HfVZrCrN4 in Pmm2 by GGA-PBEsol → Poisson's ratio (Hill) 0.252, vL (polycrystal) 7.308 km s⁻¹, speed of sound (shear waves, polycrystal) 4.207 km s⁻¹, elastic Debye temperature θD 642.1 K